DFT results

Within DD-PBE0 on HSE06 geometries, a nearest-neighbor P_Si–Hᵢ pair in 3C-CSi (space group F4̄3m, #216) (3C polytype, charge +1, spin 1/2, about C3v symmetry, nucleus: Si with 4 C at 1.86 to 1.92 Å, 2.66 Å from the atom with the most spin, mean of 3 alike) (remark: this charge is never the stable one; the isotropic part lacks core polarization) is found to have a ²⁹Si isotropic hf coupling (Axx + Ayy + Azz)/3 of -36.6 MHz and a silicon-29 dipolar hyperfine coupling constant (A∥ − A_iso)/2 of -1.23 MHz.